Calculated properties

[MS-PBEl] Sn₃CuCo (P6₃mc): D(E) averaged from about 0.4 eV below to about 0.4 eV above E_F = 0.405 states/eV per atom
[LDA] RbK2I3 (Immm): conduction-band effective mass = 0.32 m_0
[r2SCAN+D3(BJ)-ATM] MgBa₂H₆ (Fm3̄m), Ag-on-Mg substitution (Ag_{Mg}), 1 out of 8: ΔE_sub = 2.8 eV
[r²SCAN] TiPt3Si6 (P3m1), neutral Pt interstitial, 30-atom cell: largest displacement of a host atom = 0.362 angstrom